Task: estimate the r2SCAN ΔSCF on r2SCAN+rVV10 geometries result for a C atom (bonded to H, O and C) of intact adsorbed benzaldehyde on dehydrated amorphous SiO2 with strained, exposed Si sites and 1.4 free OH/nm² (areal coverage of 0.69 per square nanometer) (remark: its lab check passed, but had no case like this; one small patch, and a learned potential made the glass; the surface is metastable, as it has a lower form; at best metastable, as a reacted form is lower; less sure, as electrons probably drifted into a level that the hole pulls down).
Answer: core-level C 1s binding energy (from the vacuum level of the adsorbate-free surface, calibrated to one measured line) 293.68 eV